Simulation summary

RhMgCa$_2$O$_6$ in R$\bar{3}$, (0001) in-plane biaxial strain of -3.6%
functional: OFR2
remark: not the ground state
density of electronic states g(E) within roughly 0.2 eV on either side of the Fermi level: 0.699 states/eV per atom
largest single-site spin moment (m$_{max}$): 0.000 μ_B

Al$_3$Ag in Pmmn
functional: LDA
density of electronic states g(E) within roughly 0.2 eV on either side of the Fermi level: 0.300 states/eV per atom

infinite-layer CuCaO$_2$
functional: LAK
density of electronic states g(E) within roughly 0.2 eV on either side of the Fermi level: 0.181 states/eV per atom
mean carrier speed at the Fermi energy: 6.589 10⁵ m/s

Sc4Ir3 in R-3m, -0.5% uniaxial strain along [11-20]
functional: vdW-DF2
density of electronic states g(E) within roughly 0.2 eV on either side of the Fermi level: 0.554 states/eV per atom

ZrNb2WC4 in R3m
functional: HSE12s
density of electronic states g(E) within roughly 0.2 eV on either side of the Fermi level: 0.257 states/eV per atom

Al$_2$PtNi in P4/mmm
functional: r2SCAN
density of electronic states g(E) within roughly 0.2 eV on either side of the Fermi level: 0.401 states/eV per atom
mean carrier speed at the Fermi energy: 6.789 10⁵ m/s

VRuFe2 in P4/mmm
functional: MS1
remark: doubtful
density of electronic states g(E) within roughly 0.2 eV on either side of the Fermi level: 0.666 states/eV per atom
mean carrier speed at the Fermi energy: 3.857 10⁵ m/s
degree of spin polarisation around E$_F$: -37.31 %
largest single-site spin moment (m$_{max}$): 1.535 μ_B

Mo2WGe2 in P4/mbm, on the lattice of Ti2WGe2
functional: r2SCAN
density of electronic states g(E) within roughly 0.2 eV on either side of the Fermi level: 0.736 states/eV per atom

Mn$_2$UGe$_2$ in I4/mmm, (001) in-plane biaxial strain of +2.4%
functional: HSE06
density of electronic states g(E) within roughly 0.2 eV on either side of the Fermi level: 0.300 states/eV per atom
degree of spin polarisation around E$_F$: -13.96 %
largest single-site spin moment (m$_{max}$): 4.126 μ_B

NbBaAs$_2$ in R$\bar{3}$m, lattice fixed to that of BaNbP$_2$
functional: PBEsol
density of electronic states g(E) within roughly 0.2 eV on either side of the Fermi level: 0.569 states/eV per atom
mean carrier speed at the Fermi energy: 3.937 10⁵ m/s

Ni$_5$Fe in Cmmm
functional: PBEsol
density of electronic states g(E) within roughly 0.2 eV on either side of the Fermi level: 0.966 states/eV per atom
degree of spin polarisation around E$_F$: -67.78 %
largest single-site spin moment (m$_{max}$): 2.768 μ_B

AlLaO in P4/nmm
functional: OFR2
density of electronic states g(E) within roughly 0.2 eV on either side of the Fermi level: 0.538 states/eV per atom

Ag$_3$Co$_5$ in P3m1, ferromagnetic configuration
functional: r2SCAN
density of electronic states g(E) within roughly 0.2 eV on either side of the Fermi level: 0.666 states/eV per atom
degree of spin polarisation around E$_F$: -61.17 %
largest single-site spin moment (m$_{max}$): 1.989 μ_B

V$_2$Nb$_2$B$_3$ in C2/m, lattice fixed to that of Nb$_2$V$_2$C$_3$
functional: PBEsol
density of electronic states g(E) within roughly 0.2 eV on either side of the Fermi level: 0.399 states/eV per atom

Ag$_2$Pt$_5$Zr in I4/mmm
functional: PBEsol
density of electronic states g(E) within roughly 0.2 eV on either side of the Fermi level: 0.625 states/eV per atom
polycrystalline shear modulus in the Voigt-Reuss-Hill approximation: 76.49 GPa
Young's modulus (Voigt–Reuss–Hill average): 204.5 GPa
stiffness matrix element C11: 290.4 GPa
stiffness matrix element C12: 169.2 GPa
stiffness matrix element C13: 174.8 GPa

Cu$_5$Ta in P4/mmm
functional: r2SCAN
density of electronic states g(E) within roughly 0.2 eV on either side of the Fermi level: 0.479 states/eV per atom